Computed values

At the r2SCAN level, Sc<sub>2</sub>HfSiO<sub>7</sub> [Cm, #8] shows a heat of formation of -3.55 eV/atom.
At the vdW-DF3-opt2 level, GaAl3P2As2 [Amm2] shows a heat of formation of -0.51 eV/atom.
According to r2SCAN, CoCl<sub>3</sub> [R-3, #148] (remark: doubtful: it includes the strain energy of another functional's geometry) has a heat of formation of -0.87 eV/atom.
At the WC level, LaRhGe [C2/m, #12] (remark: doubtful: it includes the strain energy of another functional's geometry) shows a heat of formation of -0.85 eV/atom.